Calculated properties

Calculations on the CrSr<sub>3</sub>N<sub>3</sub> (0001) surface [P6<sub>3</sub>/m, #176] (thickness t = 10.5 Å) with DFT (r2SCAN) (remark: doubtful: it includes the strain energy of another functional's geometry) yield a surface energy of 0.73 J/m2.